First-principles data

| compound | symmetry | case | theory | remark | result |
|---|---|---|---|---|---|
| monoclinic ZrNaPO5 | C2/c, monoclinic | +2.4% biaxial strain in the (001) plane | DFT (r2SCAN) | - | optical transition energy (median) 10.33 eV; strain energy 6.993 meV/atom; average in-plane stress (tensile positive) 3.809 GPa |
| cubic CoRb3H6 | Fm-3m, cubic | +1.2% biaxial strain in the (111) plane | DFT (r2SCAN) | - | optical transition energy (median) 6.964 eV; strain energy 0.535 meV/atom; average in-plane stress (tensile positive) 0.573 GPa |
| B3 MgTe | - | -3% uniaxial strain along [111] | DFT (LDA) | - | optical transition energy (median) 4.854 eV; strain energy 4.065 meV/atom; uniaxial stress (tension positive) -1.290 GPa |
| tetragonal Nb2ZrCaO8 | I-4m2, tetragonal | +1.5% shear strain between [110] and [001] | DFT-PBEsol | - | optical transition energy (median) 7.426 eV; strain energy 0.239 meV/atom; shear stress 0.376 GPa |
| monoclinic BiAlO3 | C2/m, monoclinic | - | DFT-PBEsol | - | optical transition energy (median) 6.128 eV |
| monoclinic SnIn2F6 | C2/m, monoclinic | - | DFT-PBEsol | doubtful | optical transition energy (median) 4.628 eV |
| orthorhombic CdCu2SiTe4 | Fmm2, orthorhombic | - | DFT-PBEsol | - | optical transition energy (median) 3.065 eV |
| tetragonal Cu2CaGeS4 | I-42m, tetragonal | - | AK13 | - | optical transition energy (median) 6.261 eV |
| trigonal W2AlNaO8 | P-3m1, trigonal | on the lattice of InAlW2O8 | DFT (r2SCAN) | - | optical transition energy (median) 8.682 eV |
| cubic MgBa2SeO6 | Fm-3m, cubic | -2.4% biaxial strain in the (001) plane | DFT (r2SCAN) | - | optical transition energy (median) 10.26 eV; strain energy 10.50 meV/atom; average in-plane stress (tensile positive) -5.564 GPa |
| hexagonal HfS2 | P63/mmc, hexagonal | - | MS-PBEl | - | optical transition energy (median) 5.455 eV |
| monoclinic InScY2Na4S8 | C2/m, monoclinic | +1% biaxial strain in the (100) plane | DFT (r2SCAN) | - | optical transition energy (median) 6.193 eV; strain energy 1.396 meV/atom; average in-plane stress (tensile positive) 1.080 GPa |
| rhombohedral Lu2Te3 | R-3m, rhombohedral | - | DFT (LDA) | - | optical transition energy (median) 3.565 eV |
| orthorhombic SeO2 | Pmc21, orthorhombic | +1% biaxial strain in the (010) plane | HSE06+BSE | - | optical transition energy (median) 7.293 eV |
| tetragonal AlKSe2 | I4/mcm, tetragonal | +1.2% biaxial strain in the (001) plane | DFT (r2SCAN) | - | optical transition energy (median) 6.645 eV; strain energy 1.232 meV/atom; average in-plane stress (tensile positive) 0.664 GPa |
| Pb4MgSeTe4 | I4/mmm | - | DFT (r2SCAN) | - | optical transition energy (median) 2.541 eV |
| cubic BiInRb2I6 | Fm-3m, cubic | - | DFT (r2SCAN) | - | optical transition energy (median) 2.170 eV |
| CdSc2SnO6 | R3 | +0.5% uniaxial strain along [0001] | DFT (r2SCAN) | - | optical transition energy (median) 8.292 eV; strain energy 0.127 meV/atom; uniaxial stress (tension positive) 0.879 GPa |
| orthorhombic CdNa2CsF5 | Immm, orthorhombic | - | DFT-PBEsol | - | optical transition energy (median) 12.72 eV |
| orthorhombic Hg3MgSe2Te2 | Cmm2, orthorhombic | - | DFT (r2SCAN) | - | optical transition energy (median) 3.062 eV |
| tetragonal B5H9 | I4mm, tetragonal | - | rev-vdW-DF2 | - | optical transition energy (median) 9.373 eV |
| SeOCl2 | P21/m | at 2 GPa | r2SCAN+rVV10 | - | optical transition energy (median) 5.831 eV |
| tetragonal NbYO4 | I41/a, tetragonal | +1% biaxial strain in the (001) plane | DFT (r2SCAN) | - | optical transition energy (median) 8.530 eV; strain energy 2.333 meV/atom; average in-plane stress (tensile positive) 3.299 GPa |
| trigonal KCsGe2As2 | P3m1, trigonal | - | HSE06+BSE | - | optical transition energy (median) 2.983 eV |
| monoclinic KP3O8 | C2/m, monoclinic | - | SCAN+rVV10 | - | optical transition energy (median) 14.16 eV |
| 2H beta-GaSe | - | +0.5% uniaxial strain along [0001] | DFT (LDA) | - | optical transition energy (median) 4.449 eV |
| trigonal CaCsSbCl6 | P312, trigonal | +1% biaxial strain in the (0001) plane | HSE06+BSE | - | optical transition energy (median) 6.715 eV |
| tetragonal Ca2Cs2PAs | P4mm, tetragonal | - | DFT-PBEsol | - | optical transition energy (median) 3.726 eV; directionally averaged hole effective mass (harmonic mean) 0.986 m0 |
| TlAlPo2 | I4/mcm | +1.5% biaxial strain in the (001) plane | HSE06+BSE | - | optical transition energy (median) 3.007 eV |
| tetragonal AuCuK2I6 | I4/mmm, tetragonal | - | DFT (r2SCAN) | - | optical transition energy (median) 1.331 eV |
| trigonal KCsGe2P2 | P3m1, trigonal | - | HSE06+BSE | - | optical transition energy (median) 3.692 eV |
| rhombohedral ScKC2O6 | R-3, rhombohedral | - | HSE06+BSE | - | optical transition energy (median) 9.208 eV |